DFT results

Crystal	System	Method	Remark	Quadrupole coupling C_Q of ¹⁷O [MHz]
a-InGaZnO<sub>4</sub>	O atom (bonded to 1 In, 1 Ga and 2 Zn; 3.02 Å from the defect) at an O vacancy (charge 0; the missing O was bonded to 1 Ga and 3 Zn; nearest metals Ga at 1.5 Å, Zn at 1.5 Å, Zn at 2.6 Å, Zn at 2.7 Å and Ga at 3.6 Å)	LAK on r2SCAN geometries	such values missed their lab check; a learned potential made the glass	2.99